Boltzmann equation in r2SCAN run on tetragonal BeGa₂O₄ (space group I-42d, #122), temperature: 300 finished: mean lattice thermal conductivity at 300 K by the Boltzmann equation in r2SCAN = 24.52 W/(m K), lattice thermal conductivity in its worst direction at 300 K by the Boltzmann equation in r2SCAN = 23.98 W/(m K), ratio of the best direction's lattice thermal conductivity to the worst's at 300 K by the Boltzmann equation in r2SCAN = 1.07, mean width of the phonons, as a share of their frequency, at 300 K by the Boltzmann equation in r2SCAN = 0.63 %, share of the lattice thermal conductivity that is tunnelling between modes at 300 K by the Boltzmann equation in r2SCAN = 1.48 %
Boltzmann equation in r2SCAN run on triclinic BaLa₂Th(BO₃)₄ (space group P-1, #2), temperature: 300 finished: mean lattice thermal conductivity at 300 K by the Boltzmann equation in r2SCAN = 2.05 W/(m K), lattice thermal conductivity in its worst direction at 300 K by the Boltzmann equation in r2SCAN = 1.87 W/(m K), ratio of the best direction's lattice thermal conductivity to the worst's at 300 K by the Boltzmann equation in r2SCAN = 1.21, mean width of the phonons, as a share of their frequency, in r2SCAN at 300 K = 2.9 %, share of the lattice thermal conductivity that is tunnelling between modes at 300 K by the Boltzmann equation in r2SCAN = 21.02 %
Boltzmann equation in r2SCAN run on tetragonal ZnAl₂GeN₄ (space group I-4, #82), temperature: 300 finished: mean lattice thermal conductivity at 300 K by the Boltzmann equation in r2SCAN = 71.46 W/(m K), lattice thermal conductivity in r2SCAN at 300 K in the worst direction = 70.3 W/(m K), ratio of the best direction's lattice thermal conductivity to the worst's at 300 K by the Boltzmann equation in r2SCAN = 1.05, mean width of the phonons, as a share of their frequency, at 300 K by the Boltzmann equation in r2SCAN = 0.39 %, share of the lattice thermal conductivity that is tunnelling between modes at 300 K by the Boltzmann equation in r2SCAN = 0.14 %
Boltzmann equation in r2SCAN run on monoclinic Al₄Si₃O₁₂ (space group C2/m, #12), temperature: 300 finished: mean lattice thermal conductivity at 300 K by the Boltzmann equation in r2SCAN = 29.66 W/(m K), lattice thermal conductivity in r2SCAN at 300 K in the worst direction = 17.6 W/(m K), ratio of the best direction's lattice thermal conductivity to the worst's at 300 K by the Boltzmann equation in r2SCAN = 2.76, mean width of the phonons, as a share of their frequency, at 300 K by the Boltzmann equation in r2SCAN = 0.75 %, share of the lattice thermal conductivity that is tunnelling between modes at 300 K by the Boltzmann equation in r2SCAN = 2.41 %
Boltzmann equation in r2SCAN run on KMgAlP2 (space group P3m1), temperature: 300 finished: mean lattice thermal conductivity at 300 K by the Boltzmann equation in r2SCAN = 5.93 W/(m K), lattice thermal conductivity in r2SCAN at 300 K in the worst direction = 2.52 W/(m K), ratio of the lattice thermal conductivity in r2SCAN at 300 K in the best direction to that in the worst = 3, mean width of the phonons, as a share of their frequency, in r2SCAN at 300 K = 1.2 %, share of the lattice thermal conductivity that is tunnelling between modes at 300 K by the Boltzmann equation in r2SCAN = 1.54 %
Boltzmann equation in r2SCAN+rVV10 run on WMoSi2P6 (space group P-3m1), temperature: 300 finished: mean lattice thermal conductivity at 300 K by the Boltzmann equation in r2SCAN = 50.52 W/(m K), mean width of the phonons, as a share of their frequency, in r2SCAN with dispersion forces at 300 K = 0.2 %, share of the lattice thermal conductivity that is tunnelling between modes at 300 K by the Boltzmann equation in r2SCAN = 0.00 %
Boltzmann equation in r2SCAN run on Ba2ZnAs2 (space group Ibam), temperature: 300 finished: mean lattice thermal conductivity at 300 K by the Boltzmann equation in r2SCAN = 1.39 W/(m K), lattice thermal conductivity in its worst direction at 300 K by the Boltzmann equation in r2SCAN = 1.11 W/(m K), ratio of the best direction's lattice thermal conductivity to the worst's at 300 K by the Boltzmann equation in r2SCAN = 1.54, mean width of the phonons, as a share of their frequency, in r2SCAN at 300 K = 2.7 %, share of the lattice thermal conductivity that is tunnelling between modes in r2SCAN at 300 K = 9.00 %
Boltzmann equation in r2SCAN+rVV10 run on rhombohedral Cu₃Au₃Ta₂Te₈ (space group R3m, #160), temperature: 300 finished: mean lattice thermal conductivity at 300 K by the Boltzmann equation in r2SCAN = 1.98 W/(m K), lattice thermal conductivity in its worst direction at 300 K by the Boltzmann equation in r2SCAN = 1.95 W/(m K), ratio of the best direction's lattice thermal conductivity to the worst's at 300 K by the Boltzmann equation in r2SCAN = 1.03, mean width of the phonons, as a share of their frequency, at 300 K by the Boltzmann equation in r2SCAN = 2.24 %, share of the lattice thermal conductivity that is tunnelling between modes at 300 K by the Boltzmann equation in r2SCAN = 2.74 %
Boltzmann equation in r2SCAN+rVV10 run on orthorhombic NaGaSb₄ (space group Pnma, #62), temperature: 300 finished: mean lattice thermal conductivity at 300 K by the Boltzmann equation in r2SCAN = 0.81 W/(m K), lattice thermal conductivity in its worst direction at 300 K by the Boltzmann equation in r2SCAN = 0.48 W/(m K), ratio of the best direction's lattice thermal conductivity to the worst's at 300 K by the Boltzmann equation in r2SCAN = 3.07, mean width of the phonons, as a share of their frequency, at 300 K by the Boltzmann equation in r2SCAN = 3.92 %, share of the lattice thermal conductivity that is tunnelling between modes at 300 K by the Boltzmann equation in r2SCAN = 14.05 %
Boltzmann equation in r2SCAN run on trigonal LiCaAlSb₂ (space group P3m1, #156), temperature: 300, grain: 50 finished: mean lattice thermal conductivity at 300 K by the Boltzmann equation in r2SCAN = 5.45 W/(m K), lattice thermal conductivity in its worst direction at 300 K by the Boltzmann equation in r2SCAN = 4.10 W/(m K), ratio of the best direction's lattice thermal conductivity to the worst's at 300 K by the Boltzmann equation in r2SCAN = 1.49, mean width of the phonons, as a share of their frequency, at 300 K by the Boltzmann equation in r2SCAN = 1.32 %, share of the lattice thermal conductivity that is tunnelling between modes at 300 K by the Boltzmann equation in r2SCAN = 0.91 %, mean lattice thermal conductivity in r2SCAN at 300 K in grains of 50 nm = 2.8 W/(m K)
Boltzmann equation in r2SCAN run on trigonal BaAs₂O₆ (space group P-31m, #162), temperature: 300 finished: mean lattice thermal conductivity at 300 K by the Boltzmann equation in r2SCAN = 11.04 W/(m K), lattice thermal conductivity in r2SCAN at 300 K in the worst direction = 5.33 W/(m K), ratio of the lattice thermal conductivity in r2SCAN at 300 K in the best direction to that in the worst = 2.6, mean width of the phonons, as a share of their frequency, in r2SCAN at 300 K = 1.0 %, share of the lattice thermal conductivity that is tunnelling between modes at 300 K by the Boltzmann equation in r2SCAN = 2.19 %
Boltzmann equation in r2SCAN+rVV10 run on orthorhombic Cs₂Cd₃Te₄ (space group Ibam, #72), temperature: 300 finished: mean lattice thermal conductivity at 300 K by the Boltzmann equation in r2SCAN = 0.53 W/(m K), lattice thermal conductivity in its worst direction at 300 K by the Boltzmann equation in r2SCAN = 0.44 W/(m K), ratio of the best direction's lattice thermal conductivity to the worst's at 300 K by the Boltzmann equation in r2SCAN = 1.30, mean width of the phonons, as a share of their frequency, in r2SCAN with dispersion forces at 300 K = 3.7 %, share of the lattice thermal conductivity that is tunnelling between modes in r2SCAN with dispersion forces at 300 K = 20 %
Boltzmann equation in r2SCAN run on α-MgH₂, temperature: 300 finished: mean lattice thermal conductivity at 300 K by the Boltzmann equation in r2SCAN = 37.69 W/(m K), lattice thermal conductivity in r2SCAN at 300 K in the worst direction = 32.6 W/(m K), ratio of the best direction's lattice thermal conductivity to the worst's at 300 K by the Boltzmann equation in r2SCAN = 1.47, mean width of the phonons, as a share of their frequency, at 300 K by the Boltzmann equation in r2SCAN = 0.92 %, share of the lattice thermal conductivity that is tunnelling between modes at 300 K by the Boltzmann equation in r2SCAN = 0.38 %
Boltzmann equation in r2SCAN+rVV10 run on rhombohedral ZnAlAsSe (space group R3m, #160), temperature: 300, grain: 20 finished: mean lattice thermal conductivity at 300 K by the Boltzmann equation in r2SCAN = 18.94 W/(m K), lattice thermal conductivity in its worst direction at 300 K by the Boltzmann equation in r2SCAN = 16.57 W/(m K), ratio of the best direction's lattice thermal conductivity to the worst's at 300 K by the Boltzmann equation in r2SCAN = 1.21, mean width of the phonons, as a share of their frequency, at 300 K by the Boltzmann equation in r2SCAN = 0.63 %, share of the lattice thermal conductivity that is tunnelling between modes at 300 K by the Boltzmann equation in r2SCAN = 0.33 %, mean lattice thermal conductivity in r2SCAN with dispersion forces at 300 K in grains of 20 nm = 4.55 W/(m K)
Boltzmann equation in r2SCAN run on orthorhombic MgPt₃O₆ (space group Cmmm, #65), temperature: 300 finished: mean lattice thermal conductivity at 300 K by the Boltzmann equation in r2SCAN = 31.08 W/(m K), lattice thermal conductivity in its worst direction at 300 K by the Boltzmann equation in r2SCAN = 23.05 W/(m K), ratio of the best direction's lattice thermal conductivity to the worst's at 300 K by the Boltzmann equation in r2SCAN = 1.72, mean width of the phonons, as a share of their frequency, at 300 K by the Boltzmann equation in r2SCAN = 0.94 %, share of the lattice thermal conductivity that is tunnelling between modes at 300 K by the Boltzmann equation in r2SCAN = 0.59 %
Boltzmann equation in r2SCAN run on Na2AuP (space group Cmcm), temperature: 300 finished: mean lattice thermal conductivity at 300 K by the Boltzmann equation in r2SCAN = 1.34 W/(m K), lattice thermal conductivity in its worst direction at 300 K by the Boltzmann equation in r2SCAN = 1.19 W/(m K), ratio of the best direction's lattice thermal conductivity to the worst's at 300 K by the Boltzmann equation in r2SCAN = 1.20, mean width of the phonons, as a share of their frequency, at 300 K by the Boltzmann equation in r2SCAN = 5.50 %, share of the lattice thermal conductivity that is tunnelling between modes at 300 K by the Boltzmann equation in r2SCAN = 13.37 %